Au3 Pd4 Y1 (Pmma) / revTPSS / total magnetic moment per atom 0.00 μB/atom
Co2 Fe7 (P-3m1) / r2SCAN meta-GGA / atomic volume 11.5 Å3/atom
(310) γ′-Fe3NiN surface / r2SCAN meta-GGA / work function 4.16 eV
Ag1 Cu1 Hg1 S4 Si1 (I-4) / derived from AFQMC on cohesion (with the RPA's size correction) / correlation component E_coh^corr of the cohesive energy 1.65 eV atom⁻¹
Cr1 Pb3 S5 (P6_3/mcm) / r2SCAN meta-GGA / ΔEf -0.61 eV atom⁻¹
In3 S6 Sc1 (R3) / r2SCAN+rVV10 / atomic volume 21.8 Å3/atom
O4 Pt1 V1 (I4_1md) / HSE06 hybrid DFT / theoretical electronic band gap 2.08 eV
(20-1) As1 Be1 P1 Si1 surface (Cc) / r2SCAN meta-GGA / surface energy per unit area 1.10 J m-2
B2 MnRh / r2SCAN meta-GGA / ΔEf -0.42 eV atom⁻¹
B2 C6 Ca1 (P6/mmm) / r2SCAN+rVV10 / total magnetic moment per atom 0.00 μB/atom
Cu3 P1 S1 Se3 (Cm) / a photovoltaic cell's simulation (drift-diffusion, with HSE06's gap and AMSET on r2SCAN's bands) / monochromatic cell efficiency η at 638 nm 42.7 % / fill factor (FF) under a 638 nm laser 83 % / short-circuit current density Jsc normalized to laser irradiance at 638 nm 511 mA/W / open-circuit voltage (VOC) at a laser wavelength of 638 nm 1.00 V
Ba2 O4 V1 (P2_1/c) / r2SCANh / ΔEf -3.03 eV atom⁻¹